DFT results

compound	space group	system	measured	method	remark	result
SiS2	-	sheet	-	revPBE+D3(BJ)	-	hole mass (harmonic mean over directions) 0.624 m_e
Mg2Br3I	P3m1, No. 156	-	-	PBE+D3	-	hole mass (harmonic mean over directions) 0.582 m_e
Mg4GeSiO8	P3m1, No. 156	-	-	TPSS	-	hole mass (harmonic mean over directions) 3.688 m_e
rock-salt RbH	Fm-3m, No. 225	biaxially strained by -2% in the (001) plane	-	PBEsol	-	hole mass (harmonic mean over directions) 0.775 m_e; energy relative to the unstrained cell 3.188 meV/atom; mean in-plane stress, positive in tension -0.736 GPa
Sn2PO4Cl	Ama2, No. 40	-	-	PBE	-	hole mass (harmonic mean over directions) 0.674 m_e
GeBiSbTe4	R-3m, No. 166	-1% [1-100] uniaxial strain	-	rVV10	-	hole mass (harmonic mean over directions) 0.084 m_e; energy relative to the unstrained cell 0.380 meV/atom; uniaxial stress, positive in tension -0.442 GPa
Zn2SeTe	P3m1	-	-	PBEsol	-	hole mass (harmonic mean over directions) 0.210 m_e; shear modulus (Hill average) 25.46 GPa; Young's modulus (Hill average) 66.46 GPa; elastic constant C11 92.66 GPa; elastic constant C12 42.15 GPa
Bi2ScSbTe6	-	sheet	-	r2SCAN	-	hole mass (harmonic mean over directions) 0.933 m_e
CsKBrI	P4mm, No. 99	-	-	PBEsol	doubtful	hole mass (harmonic mean over directions) 1.393 m_e
BaSrHf2O6	P4/mmm, No. 123	-1% [110] uniaxial strain	-	PBE	doubtful: the cells may differ in a second way, such as a distortion that only some of them made, so their differences needn't come from the stated change	hole mass (harmonic mean over directions) 1.263 m_e; energy relative to the unstrained cell -1.716 meV/atom; uniaxial stress, positive in tension -1.031 GPa
tetragonal Ru2Si3	-	biaxially strained by +1.5% in the (001) plane	unstrained Ru2Si3 (orthorhombic, Pbcn): hole mass 7.5 m_e (Hall mobility and Seebeck)	PBEsol	doubtful: the gap is so narrow that the bands may be inverted	hole mass (harmonic mean over directions) 0.418 m_e
CuAlSSe	R3m	-	-	PBEsol+D3(BJ)	-	hole mass (harmonic mean over directions) 0.353 m_e; shear modulus (Hill average) 27.43 GPa; Young's modulus (Hill average) 73.64 GPa; elastic constant C11 146.1 GPa; elastic constant C12 78.98 GPa
LaYO3	P3m1, No. 156	+1.5% [0001] uniaxial strain	-	SCAN	-	hole mass (harmonic mean over directions) 1.191 m_e; energy relative to the unstrained cell 0.958 meV/atom; uniaxial stress, positive in tension 1.661 GPa
SnSiO4	Imm2	-	-	PBEsol	doubtful	hole mass (harmonic mean over directions) 3.164 m_e
AsB3O6	C2, No. 5	+1% [001] uniaxial strain	-	PBEsol	-	hole mass (harmonic mean over directions) 2.585 m_e; energy relative to the unstrained cell 0.384 meV/atom; uniaxial stress, positive in tension 1.585 GPa
Ba2ZrPbO6	Fm-3m, No. 225	-	-	PBE	doubtful	hole mass (harmonic mean over directions) 1.272 m_e